DFT results

Calculations on Ba6SnO2 in C2/m with r2SCAN+rVV10 yield a formation energy of -1.45 eV/atom. With r2SCAN, we obtain for tetragonal Sr<sub>2</sub>LaW<sub>2</sub>N<sub>6</sub> in I4/mmm, tetragonal a bulk modulus of 156 GPa. With r2SCAN, against HSE06's band edges, we obtain for a rubidium substitutional on strontium (RbSr) in trigonal SrMgPI in P3m1, trigonal a defect's acceptor level, above the valence-band top of 0.66 eV, a defect's deepest level, from the nearer band edge of 0.66 eV, a peak energy of the acceptor's emission of 1.73 eV and a defect's classical barrier to capture of 1.63 eV. With HSEsol, we obtain for rhombohedral Mg<sub>24</sub>IrN<sub>15</sub> in R-3, rhombohedral a theoretical least direct gap of 2.23 eV, a theoretical band gap with spin-orbit coupling of 1.96 eV, a density of 3.27 g/cm³ and an energy above competing phases of 111 meV/atom. Calculations on CuNbF8 in P-1 with r2SCAN+rVV10 yield a density of 3.90 g/cm³, an energy above competing phases of 18 meV/atom and a cohesive energy of 4.48 eV/atom. With HSE06, we obtain for InAlO3 in R3m a theoretical band gap of 3.93 eV. With r2SCAN, we obtain for triclinic Ba<sub>18</sub>Y<sub>11</sub>BiMo<sub>6</sub>O<sub>54</sub> in P-1, triclinic a holes' least distance to the next band, among the states near their edge of 1.52 eV and a distance from the holes' edge to the other spin's of 0.00 eV. With r2SCAN+rVV10, we obtain for Mg7Hg24MoNSe31 in R3m a volume of 27.8 Å³/atom.